{"compound": "zinc blende cadmium telluride", "space_group": "F-43m", "method": "PBE", "CBM effective mass [mₑ]": 0.05, "measured": "electron mass = 0.11 m_e (zincblende, 300 K)"}
{"compound": "AlBN2", "space_group": "Cm", "method": "GLLB-SC", "CBM effective mass [mₑ]": 0.76}
{"compound": "diplatinum silicide", "space_group": "P-62m", "method": "PBEsol", "lowest zone-center optical phonon frequency (negative if imaginary) [cm-1]": 47.01}
{"compound": "InBPSb", "space_group": "P3m1", "method": "LDA", "remark": "doubtful: the gap is so narrow that the bands may be inverted", "CBM effective mass [mₑ]": 0.27}